Calculated properties

At the PBE0-D3(BJ)//ωB97X-D3(BJ) level, the gas-phase dissociation Cu(OH)(Me-amd) → Cu(OH) + Me-amd (Me-amd: N,N'-dimethylacetamidinato) (remark: not checked against measurements) shows a dissociation energy at 0 K of 2.77 eV. At the B2GP-PLYP-D3(BJ)//ωB97X-D3(BJ) level, the gas-phase dissociation TaCl4(NHMe) → TaCl3(NHMe) + Cl (remark: not checked against measurements) shows a dissociation energy at 0 K of 3.96 eV. According to ωB97M-V//ωB97X-D3(BJ), the gas-phase dissociation Sr(C5Me5)2 → Sr(C5Me5) + C5Me5 (remark: not checked against measurements) has a dissociation energy at 0 K of 3.46 eV. According to r²SCAN-D4//ωB97X-D3(BJ), the ReO$_2$ + H channel of gas-phase ReO$_2$H dissociation (remark: not checked against measurements; a ground state's spin is unsure) has a dissociation energy at 0 K of 3.29 eV. According to CCSD(T)//ωB97X-D3(BJ), the OsBr$_2$ + Br channel of gas-phase OsBr$_3$ dissociation (remark: not checked against measurements) has a dissociation energy at 0 K of 2.49 eV. According to PBE0-D3(BJ)//ωB97X-D3(BJ), the NbF$_4$ + F channel of gas-phase NbF$_5$ dissociation (remark: not checked against measurements) has a dissociation energy at 0 K of 5.18 eV. At the PBE0-D3(BJ)//ωB97X-D3(BJ) level, the gas-phase dissociation VO(OiPr)3 → V(OiPr)3 + O (remark: not checked against measurements) shows a dissociation energy at 0 K of 5.93 eV. At the PBE0-D3(BJ)//ωB97X-D3(BJ) level, the gas-phase dissociation MoCl4(NCMe)2 → MoCl4(NCMe) + MeCN (NCMe: acetonitrile) (remark: not checked against measurements) shows a dissociation energy at 0 K of 0.56 eV.